{"formula": "Hf2Ag", "sg": "I4/mmm", "case": "+3% biaxial strain in the (001) plane", "xc": "CHGNet 0.3.0 (machine-learned potential)", "remark": "doubtful: it relaxed to a cell whose proportions differ from the given one's by over 8%; without LO-TO splitting", "highest zone-center phonon [cm⁻¹]": 113}
{"formula": "cubic AgAlCl6K2", "sg": "Fm-3m, No. 225", "xc": "DFT (LDA)", "electron effective mass [electron masses]": 0.30}
{"formula": "tetragonal arsenic(V) fluoride", "sg": "I4/m, No. 87", "case": "under biaxial strain of -0.8% in the (001) plane", "xc": "PBE+D3(BJ)", "energy relative to the unstrained cell [meV/atom]": 0.705, "mean in-plane stress, positive in tension [GPa]": -0.180}
{"formula": "hexagonal P4Si3", "sg": "P63, No. 173", "xc": "DFT (PBE)", "bulk modulus [GPa]": 73}
{"formula": "orthorhombic FeNbO6Pb2", "sg": "Pmm2, No. 25", "case": "alternating spin-up and spin-down (010) planes", "xc": "DFT (r2SCAN)", "magnetic moment [μB per atom]": 0.00}
{"formula": "CdZn2O3", "sg": "P3m1", "xc": "DFT (PBEsol)", "volume [Å³ per atom]": 13.1}
{"formula": "tetragonal NbO6Sr2Zr", "sg": "P4/mmm, No. 123", "xc": "DFT (PBEsol)", "remark": "doubtful: it includes the strain energy of another functional's geometry", "formation energy [eV per atom]": -3.10}
{"formula": "trigonal AlGaN2", "sg": "P3m1, No. 156", "case": "under biaxial strain of -0.8% in the (0001) plane", "xc": "HSE06@PBE", "calculated band gap [eV]": 4.04}